Simulation summary

* SnIn2S4 (Cmcm): r2SCAN mean Bader charge (In) 1.43 e, mean Bader charge (Sn) 1.15 e, mean Bader charge (S) -1.00 e
* CuSr2O2F2 (I4/mmm): r2SCAN+U mean Bader charge (Sr) 1.64 e, mean Bader charge (Cu) 1.12 e, mean Bader charge (O) -1.32 e, mean Bader charge (F) -0.88 e
* Au2YLaGe2 (P3m1): r2SCAN mean Bader charge (La) 1.61 e, mean Bader charge (Y) 1.81 e, mean Bader charge (Au) -1.16 e, mean Bader charge (Ge) -0.55 e
* ScSiSe3 (R-3): r2SCAN+rVV10 mean Bader charge (Sc) 1.80 e, mean Bader charge (Si) 1.65 e, mean Bader charge (Se) -1.15 e
* C22H16Cl2CuN8O8 (P-1): r2SCAN+rVV10 mean Bader charge (Cu) 1.18 e, mean Bader charge (C) 0.31 e, mean Bader charge (O) -1.06 e, mean Bader charge (N) -1.02 e, mean Bader charge (H) 0.12 e, mean Bader charge (Cl) 3.30 e
* Ba2CN2F2 (P-3m1): r2SCAN mean Bader charge (Ba) 1.66 e, mean Bader charge (C) 1.66 e, mean Bader charge (N) -1.63 e, mean Bader charge (F) -0.86 e
* AuNiF (Pmn21): r2SCAN mean Bader charge (Ni) 0.98 e, mean Bader charge (Au) -0.24 e, mean Bader charge (F) -0.74 e
* ZrYSb (P4/nmm): r2SCAN+rVV10 mean Bader charge (Y) 1.49 e, mean Bader charge (Zr) 0.57 e, mean Bader charge (Sb) -2.06 e
* AgMnP2O7 (P21/c): r2SCAN+U mean Bader charge (Ag) 0.77 e, mean Bader charge (Mn) 1.98 e, mean Bader charge (P) 3.88 e, mean Bader charge (O) -1.50 e
* NbScYb2O6 (Fm-3m): r2SCAN mean Bader charge (Yb) 1.71 e, mean Bader charge (Sc) 2.07 e, mean Bader charge (Nb) 2.82 e, mean Bader charge (O) -1.39 e
* Ga2InAg4 (Cmmm): r2SCAN mean Bader charge (Ag) -0.17 e, mean Bader charge (In) 0.28 e, mean Bader charge (Ga) 0.20 e
* Ru2Sc3Ge (P4/mmm): r2SCAN mean Bader charge (Sc) 1.49 e, mean Bader charge (Ru) -1.58 e, mean Bader charge (Ge) -1.30 e